According to r²SCAN, tetragonal GeSY (No. 139) has a states at the Fermi level of 0.31 per eV per atom.
At the r²SCAN level, monoclinic In<sub>4</sub>Sn<sub>5</sub> (No. 12) shows a states at the Fermi level of 0.41 per eV per atom.
According to r²SCAN, cubic EuPtSi (No. 198) has a states at the Fermi level of 0.50 per eV per atom.
According to r²SCAN, L12 Ga<sub>3</sub>Ho has a states at the Fermi level of 0.42 per eV per atom.
At the r²SCAN level, trigonal BaGa<sub>2</sub>Pd<sub>2</sub>Sr (No. 164) shows a states at the Fermi level of 0.64 per eV per atom.
According to r²SCAN, Mg5TiPt6 (Immm) has a states at the Fermi level of 0.28 per eV per atom.
At the r²SCAN level, Li2Au5Cd (I4/mmm) shows a states at the Fermi level of 0.29 per eV per atom.
According to r2SCAN+rVV10, CaLa2N (P-3m1) has a states at the Fermi level of 0.42 per eV per atom.